Computed values

[PBEsol] TiSi2O6 (space group C222, orthorhombic), on the lattice of Si2GeO6 (remark: doubtful): effective mass of electrons = 3.24 mₑ